Computed values

Formula  Space group  Case  Theory  Calculated band-gap energy [eV]
RbKSeS  P3m1  -  r2SCAN  1.4
HfNbO4  I-4m2  pressurized to 8 GPa  HSE06  0.0
HgTl2Cl2  I4/mmm  -  PBE0-1/3  4.1
Na2TlPBr6  R-3  -  AM05  2.0